First-principles data

A nearest-neighbor H_{i}–H_{i} pair in alpha-Al2O3 (charge +1, spin 1/2, about C1 symmetry, nucleus: O with 4 Al at 1.86 to 2.00 Å and 2 H at 1.99 to 2.12 Å, 2.12 Å from the atom with the most spin) was studied in HSE06 (remark: this charge is never the stable one), where its principal component of A(¹⁷O) with the smallest absolute value equals -18.7 MHz, its ¹⁷O principal hyperfine coupling constant (middle by magnitude) equals -18.8 MHz, its ¹⁷O principal hyperfine coupling constant (largest in magnitude) equals -46.9 MHz and its core contribution to the ¹⁷O Fermi contact term equals 7.08 MHz. Within rev-vdW-DF2, the bond scission of adsorbed MoOF that gives MoF* and O* on molybdenum (321) is found to have a Mo-O bond length in the transition state (breaking bond) of 2.39 Å, a transition-state imaginary-mode wavenumber with immobile slab atoms, sign dropped of 129 1/cm, a q_Bader(ads) at the TS of -0.97 e and a ZPE correction to Ea,fwd of -0.03 eV. Within B2GP-PLYP-D3(BJ)//ωB97X-D3(BJ), gaseous C5Me5⁺ (triplet, cation of: pentamethylcyclopentadienyl radical) (remark: the singlet is spin-contaminated, so the true gap is probably about twice this) is found to have a ΔE_elec(singlet − triplet) of 0.32 eV. substitutional F at the O site in a-InGaZnO with In:Ga:Zn = 5:1:6 (charge -1, as a fluoride ion, with two electrons trapped near it, with F bonded to Ga at 1.89 Å, In at 2.37 Å, In at 2.42 Å) was studied in r²SCAN (remark: a learned potential made the glass; in a larger cell the conduction band may take its electrons), where its highest harmonic wavenumber of the defect with the host atoms frozen equals 392 1/cm and its Bader effective charge of that F equals -0.80 e. the reaction Si2Cl6* → SiCl2SiCl3* + Cl* on Si-terminated CoSi2(111) precovered with 2.0 Co(Cp) per nm² (surface cell area 1.49 nm²) was studied in r2SCAN+rVV10//rev-vdW-DF2 (remark: the same calculation in rev-vdW-DF2 missed its lab check on clean surfaces' barriers; the barrier may be too low, as DFT didn't follow the whole path), where its barrier height from the adsorbed reactant to the transition state equals 1.12 eV, its reverse reaction barrier with respect to separately adsorbed products equals 2.89 eV and its TS energy vs. gas-phase reactant equals 0.55 eV. Within HSE06, As_{i} in cubic BN (q = +3) is found to have an on-site spring constant k_min of arsenic in the most compliant direction of 46.2 eV/Å², an on-site force constant of As along the intermediate principal axis of 53.4 eV/Å² and a largest eigenvalue of the on-site force-constant matrix of As of 53.4 eV/Å². Within r2SCAN ΔSCF, a hydroxyl's O at an O vacancy holding two H (charge +2) in amorphous In-Ga-Zn-O (In:Ga:Zn = 1:1:2) (remark: a learned potential made the glass; without the cell's charged background, about 0.2 eV higher per unit of positive charge; some sites include a lasting rearrangement of the glass) is found to have an O 1s XPS binding-energy shift from the element's mean in the defect-free film (5-site average) of 1.69 eV, an O 1s binding energy minus its mean over O atoms in the defect-free film, lowest of 5 sites of 1.29 eV and a ΔBE(O 1s) relative to the O mean in the defect-free film (max of 5 sites) of 1.98 eV. Zr on Si's site in β-Si3N4 [P63/m] (net spin 1 μB at charge -1 and 0 μB at charge -2) was studied in HSE06 (remark: such energies were too low in their lab check), where its E_opt (vertical), electron photoionization to the conduction band from charge -2 equals 2.19 eV and its classical (Franck-Condon) emission energy for radiative hole capture at charge -2 equals 3.57 eV. wurtzite-structure AlN with 33.3% of its cation sites occupied by Lu ((0001) growth plane, +1% biaxial strain, one quasi-random Al32Lu16N48 simulation cell, free of domain walls) was studied in r2SCAN+rVV10 (remark: not checked against measurements), where its elastic tensor component C11 equals 276 GPa, its elastic tensor component C12 equals 133 GPa, its elastic tensor component C13 equals 125 GPa, its elastic tensor component C33 equals 212 GPa and its elastic tensor component C44 equals 96 GPa. Within r2SCAN + T-matrix and Boltzmann transport, Ag_{i} in diamond cubic Si (charge state +1, free-carrier scattering neglected) (remark: this method missed its lab check on dopants that give free carriers) is found to have a defect concentration nd that lowers κL by 10% at 300 K of 2.2e+18 cm⁻³ and a defect concentration nd that lowers κL by 50% at 300 K of 5.3e+19 cm⁻³. acetic acid adsorbed on a free sheet of graphene (adsorbed as the whole molecule, 0.77 per square nanometre) was studied in r2SCAN+rVV10, where its binding energy to the surface (negative if bound) equals -0.33 eV. Within RPBE ΔSCF on r2SCAN+rVV10 geometries, a C atom (in C6H18N3Sn; bonded to 3 H and N; one of 6 alike) of reacted Sn(NMe2)4 (split into C6H18N3Sn (on Ru) and C2H6N (on Ru)) on clean (0001) surface of ruthenium (adsorption density 0.99 nm⁻²) (remark: not checked against measurements; other products may be lower) is found to have a C 1s binding energy shift with respect to C bound to 3 H and one N in gas-phase TDMASn after adding the work function of the adsorbate-free surface of -0.75 eV. Within transition-state theory on rev-vdW-DF2//r2SCAN+rVV10, bis(ethylcyclopentadienyl)ruthenium adsorbed on a full inhibitor layer of butanethiol (bound by BuSH + OH* → C4H9S* + H2O; 3.0 per nm²), less one molecule per cell, on hydroxylated monoclinic ZrO2(-111) with 4.5 bridging OH nm⁻² (1.33 nm² supercell) (remark: not checked against measurements; with estimated vibrations) is found to have an activation energy of non-dissociative desorption at 250 °C (Arrhenius) of 0.85 eV, a log10(k_des/s⁻¹) for molecular desorption at 150 °C of 8.1, a log10(k_des/s⁻¹) for molecular desorption at 250 °C of 10.0 and a log10(k_des/s⁻¹) for molecular desorption at 350 °C of 11.3. A C atom (bonded to H, O and 2 C) of intact adsorbed iPrOH on dried a-SiO2 slab with a free OH coverage of 1.4 nm⁻² and strained Si exposed at the surface (adsorption density 0.69 nm⁻²) was studied in PBEsol ΔSCF on r2SCAN+rVV10 geometries (remark: not checked against measurements; one small patch, and a learned potential made the glass; the surface is metastable, as it has a lower form; at best metastable, as a reacted form is lower), where its core-level C 1s binding-energy shift (relative to C bonded to H, O and 2 C in gaseous iPrOH) equals 1.27 eV. An O atom (bonded to 2 In and 1 Zn; 3.75 Å from the defect) at interstitial H (charge -1; as a hydroxyl; nearest metals In at 2.5 Å, Ga at 2.5 Å, Ga at 2.6 Å, Zn at 2.6 Å and In at 3.1 Å) in low-density amorphous InGaZnO4 (5.53 g/cm³) was studied in HSE06 on r2SCAN geometries (remark: such values missed their lab check; a learned potential made the glass; metals trap two of the electrons, and in HSE06 such forms are almost never as stable as charge +1; includes a lasting rearrangement of the glass), where its C_Q(¹⁷O) equals 5.42 MHz. An inhibitor layer of (dimethylamino)trimethylsilane (bound by SiMe3(NMe2) → SiC5H14N* + ½ H2) on pristine TiN(100) (1.78 nm² supercell) was studied in optB88-vdW//r2SCAN+rVV10 (remark: r2SCAN+rVV10 missed its lab check on layers' densities and losses; its electronic state is in doubt; this layer may not form), where its differential reaction energy per molecule between coverages of 0 and 0.6 nm⁻² equals -0.88 eV, its differential reaction energy per molecule between coverages of 0.6 and 1.1 nm⁻² equals -1.06 eV, its differential reaction energy per molecule between coverages of 1.1 and 1.7 nm⁻² equals -0.95 eV, its differential reaction energy per molecule between coverages of 1.7 and 2.2 nm⁻² equals -0.84 eV and its differential reaction energy per molecule between coverages of 2.2 and 2.8 nm⁻² equals 1.34 eV. the gas-phase reaction AlCl2(NMe2) → AlCl(NMe2) + Cl was studied in a collision-limit estimate on r2SCAN-D4//PBE0-D3(BJ) (remark: not checked against measurements), where its log10 of the upper limit to the high-pressure-limit rate constant (s⁻¹) at 200 °C equals -36.4, its log10 of the upper limit to the high-pressure-limit rate constant (s⁻¹) at 300 °C equals -27.0 and its log10 of the upper limit to the high-pressure-limit rate constant (s⁻¹) at 400 °C equals -20.5. a free-standing Hf0.5Zr0.5O2 slab (parent phase: monoclinic P21/c, orientation: (110), cation layers: 8) (interleaved Hf and Zr planes, top and bottom surfaces each with 1 H2O adsorbed per 38 Å² cell) was studied in one-shot HSE06 on r2SCAN+rVV10 orbitals and geometries (remark: not checked against measurements; sensitive to the arrangement of H; the k-mesh can miss a band edge), where its bulk-based electron affinity of the surface with the higher vacuum level equals 2.17 eV and its depth of the bulk conduction band minimum below vacuum on the lower-vacuum-level side equals 2.07 eV. Zn_{Al} in ordered Ga0.125Al0.875N [Cm] (chemically ordered alloy, 2a site, 4 N neighbors, mean bond length 1.90 Å, elemental reservoirs) was studied in r2SCAN with HSE06 band edges (remark: not checked against measurements), where its energy of defect formation with the Fermi level at the gap centre equals 3.34 eV and its thermodynamically stable charge state at EF = E_VBM + Eg/2 equals -1 e. Pt_{Ga} in wurtzite GaN [P6_3mc] (total magnetic moment 3 μB for q = 0 and 2 μB for q = -1) was studied in r²SCAN (remark: such values missed their lab check), where its PL FWHM (0 K, hole capture, initial charge -1) equals 0.33 eV. Within binary-encounter-Bethe (BEB) theory on Hartree-Fock orbitals with an ωB97M-V threshold, gaseous P(tBu)Cl2 (name: (tert-butyl)dichlorophosphine) (remark: not checked against measurements) is found to have a total electron-impact ionization cross section at 70 eV of 19.5 Å², a total electron-impact ionization cross section at 100 eV of 18.8 Å², a total electron-impact ionization cross section at 200 eV of 14.7 Å², a total electron-impact ionization cross section at 500 eV of 8.50 Å² and a total electron-impact ionization cross section at 1000 eV of 5.11 Å². Within scalar-relativistic CCSD(T), the Sn + Tl system (two neutral atoms in free space) (pair energy minus the sum of the isolated-atom energies, lowest state found) (remark: not checked against measurements; lacks spin-orbit coupling, which matters here) is found to have a V(r = 1.2 Å) of 146.4 eV, a V(r = 1.3 Å) of 94.39 eV, a V(r = 1.4 Å) of 61.08 eV, a V(r = 1.5 Å) of 39.63 eV, a V(r = 1.6 Å) of 25.67 eV and a V(r = 1.8 Å) of 10.44 eV. Within ωB97M-V without VV10//ωB97X-D3(BJ), gaseous HfCl(NH2)2 (name: diamidochlorohafnium) (remark: not checked against measurements) is found to have a static isotropic electronic polarizability α_iso of 12.3 Å^3. Within r2SCAN+rVV10//rev-vdW-DF2, CN-covered Ir(211) (surface cell area 1.09 nm²) (remark: the surface itself rearranges; may be far too high, as forms that rebuild the surface were set aside) is found to have an average formation energy per adsorbate at a coverage of 16.4 nm⁻², relative to gas-phase CH4, NH3 and H2 of 3.65 eV. An O atom (bonded to 3 Ga; 3.14 Å from the defect) at an O vacancy (charge +2; the missing O was bonded to 2 Ga and 1 Zn; nearest metals Zn at 2.7 Å, Ga at 2.7 Å, Ga at 3.1 Å, Zn at 3.7 Å and Ga at 3.8 Å) in Ga-Zn-O in the amorphous phase (Ga:Zn at. ratio 1:1) was studied in HSE06 on r2SCAN geometries (remark: such values missed their lab check; a learned potential made the glass), where its C_Q(¹⁷O) equals 3.96 MHz. Ag_{i} in B3 AlAs was studied in r2SCAN with HSE06 band edges (remark: a lower state may be missing), where its zero-phonon line energy E_ZPL for capture of a hole by the defect with charge 0 equals 1.91 eV, its Franck–Condon shift for hole capture at charge 0 equals 0.12 eV and its PL FWHM (300 K, hole capture, initial charge 0) equals 0.19 eV. Al at the Σ5 (001) twist grain boundary in fcc Cu (substituting for Cu, 1.56 solute atoms per nm²) was studied in LAK + Landauer transport (remark: the same calculation in r2SCAN missed its lab check on pure metals' clean boundaries; may not be converged), where its impurity-induced excess boundary resistance (resistance × area) equals 0.014 fΩ m², its resistance-area product equals 0.170 fΩ m², its mean reflection coefficient for electrons equals 15.8 % and its areal Landauer conductance equals 0.9293 ×10¹⁵ S/m². OH adsorbed on W(110)-(2×1)-O with 0.5 ML O in threefold hollows (adsorbed as the whole molecule, 0.88 per square nanometre) was studied in RPBE, where its minimum O-W distance between adsorbate O and surface W equals 2.13 Å. gaseous IrF2Cl⁺ (quartet, cation of: chlorodifluoroiridium) was studied in ωB97X-D3(BJ) (remark: a ground state's spin is unsure), where its zero-point energy correction equals 0.159 eV. Within r2SCAN+rVV10, the reaction Zn(CH3)2* → Zn vacancy + Zn(CH3)2(g) at a top Zn atom (originally bonded to 4 F and 1 O) on fluorinated wz-ZnO(10-10), 11.9 F nm⁻² (1.34 nm² surface cell) (remark: not checked against measurements; a state may be metastable; the surface is metastable, as it has a lower form) is found to have an energy required for desorption of the etch product of 1.16 eV. Within LAK + Boltzmann transport with a constant mean free path, YNiAl3 [Pnma] (at the r2SCAN equilibrium geometry, lattice constants ordered b < a < c) (remark: not checked against measurements) is found to have a transverse orbital magnetoresistance ratio averaged over three axes for field times mean free path of 100 T nm of 2.0 %, a transverse orbital magnetoresistance ratio averaged over three axes for field times mean free path of 1000 T nm of 44 %, a longitudinal orbital MR (three-axis average, field × mean free path = 100 T nm) of 0.66 % and a longitudinal orbital MR (three-axis average, field × mean free path = 1000 T nm) of 12 %. the first intermediate in the aqueous cleavage of the Ge-Ge bond of Ge(GeH3)(SiH3)(OH)-GeH3 (a cluster model of SiGe) by HF2⁻ (3 further explicit waters, etchant at 1 mol/L, direct path with no adduct; at this point: with the bond broken and a new group on the center) was studied in B3LYP-D4/C-PCM, where its d(Ge–Ge) for the bond to the leaving group equals 3.692 Å, its Ge–F distance to the incoming group equals 1.838 Å and its ∠(new bond, bond to LG) equals 169 degrees.